Within r2SCANh, Li4PbO4 (P-43m) is found to have a calculated band-gap energy of 2.9 eV.
Within DFT-HSE06, BaGa2Te4 (Cccm) is found to have a calculated band-gap energy of 1.3 eV.
LuMnNi4 (F-43m) was studied in DFT-r2SCAN, where its calculated band-gap energy equals 0.0 eV.
Within r2SCAN+U, Ag3Mn4O8 (P2/m) is found to have a calculated band-gap energy of 1.1 eV.
manganese monofluoride (R-3m) was studied in DFT-HSE06, where its calculated band-gap energy equals 1.8 eV.
Na7Fe2S6 (C2/m) was studied in DFT-r2SCAN, where its calculated band-gap energy equals 1.3 eV.
Within DFT-r2SCAN, MnCoAs (P-62m) is found to have a calculated band-gap energy of 0.0 eV.
LiS2Sc (Pm) was studied in DFT-HSE06, where its calculated band-gap energy equals 2.1 eV.